First-principles data

orthorhombic InGa2As3 (Imm2), (0 1 0)-oriented surface, 12.5 Å thick by r²SCAN => surface energy 0.67 J/m²
ilmenite-type LiNbO3 (R-3), (10-11)-oriented surface, 4.3 Å thick by MACE-MPA-0 (machine-learned potential) => surface energy 0.74 J/m²
hexagonal TiS (P-6m2), (11-20)-oriented surface, 6.5 Å thick by SevenNet-0 (machine-learned potential) => surface energy 1.04 J/m²
tetragonal ordered Zn0.5Cd0.5O (P4/mmm), (1 1 0)-oriented surface, 4.5 Å thick by r2SCAN+D4 => surface energy 0.80 J/m²